DFT results

crystal, symmetry, case, functional, remark, result
Pb₄SnSSe₄(110) surface, C2/m, t_film = 8.1 Å, DFT (LDA), -, electron affinity 3.96 eV
CaPtGe(001) surface, P2₁/c, t_film = 7.0 Å, HISS, doubtful: it includes the strain energy of another functional's geometry, surface energy 1.41 J/m2
ThSe2Cl2, C2/m, -, rVV10, -, mean electron effective mass 0.37 m_e
TiAu₂, I4/mmm, "Pb atom occupying a Ti lattice site, 1 out of 9", DFT-PBEsol, -, density of states within about 0.4 eV of the Fermi level 0.664 states/eV per atom; spin polarisation near the Fermi level 17.15 %; net spin moment of the cell 2.075 μB; largest spin moment on one atom 0.258 μB
SrSn4Se5, C2/m, "P substituting for Se (site 2 of 3), 1 in 15", DFT-r2SCAN, -, lattice constant a 7.399 Å; lattice constant b 21.68 Å; lattice constant c 4.254 Å; mean distance from the doped site to its 6 nearest neighbours 2.900 Å; change in volume per atom -1.095 %
scandium oxychloride, Pmmn, "atomically thin sheet, 1L", r2SCAN+D3(BJ), -, mean electron effective mass 1.26 m_e
Sn₄Ge₆S₂Te₅Se₃, Pm, -, DFT-PBEsol, -, density 6.027 g/cm³; mean distance to the nearest neighbour 2.759 Å; lattice constant a 7.130 Å; lattice constant b 4.120 Å; lattice constant c 17.51 Å; β of the conventional cell 97.78 °
NaLa₂NbO₆, R3, -, DFT-HSE06, -, lattice constant a 5.843 Å; lattice constant c 14.50 Å
β-gallium(II) telluride, -, "Ge atom occupying a Te lattice site, 1 out of 16", vdW-DF3-opt1, doubtful: it includes the strain energy of another functional's geometry, substitution energy 1.60 eV
silver indium diselenide(112̄0) surface, R3̄m, t_film = 3.9 Å, DFT-HSE06, -, ionization energy 6.58 eV
Sc₃RuAg₂, -, "(110) thin film, ≈9-Å-thick layer with the outermost Ag substituted by Cd, indices in the ordered crystal's lattice basis", DFT (LDA), -, work function 3.66 eV
infinite-layer SrCuO2, P4/mmm, -, optB88-vdW, -, density of states within about 0.4 eV of the Fermi level 0.196 states/eV per atom
LiYbPb, P6̄m2, -, r2SCAN+rVV10, -, density of states within about 0.2 eV of the Fermi level 6.256 states/eV per atom
Cu2SnS2Se, Cmc21, "(110) surface, 5.8 Å film", DFT-PBEsol, -, surface energy 0.43 J/m2
Sc3RhCo2Ge3, Amm2, -, DFT-PBEsol, -, density of states within about 0.2 eV of the Fermi level 0.520 states/eV per atom; shear modulus (Hill average) 78.55 GPa; Young's modulus (Hill average) 200.4 GPa; Poisson's ratio (Hill average) 0.276; longitudinal speed of sound in a polycrystal 6.030 km/s; transverse speed of sound in a polycrystal 3.354 km/s
Sr₃Au₂In₇(100) surface, C2/m, t_film = 15.0 Å, DFT-PBEsol, doubtful, density of states within about 0.2 eV of the Fermi level 0.498 states/eV per atom